Computed values

Q: What does PBEsol give for Al8Ni2PtIrRu4 (space group Fmm2)?
A: The E_f is -0.78 eV/atom.

Q: What does BEEF-vdW give for yttrium gallium oxide (YGaO3) (space group Pm-3m)?
A: The E_f is -2.48 eV/atom.

Q: What does PBEsol give for NiAg2Cu2Ir2 (space group P1) (P1 order with 46% unlike pairs)?
A: The E_f is 0.24 eV/atom.

Task: estimate the PET-OMat-S (machine-learned potential) result for intermetallic Cr3FeCo4 (space group P2/m).
Answer: E_f 0.04 eV/atom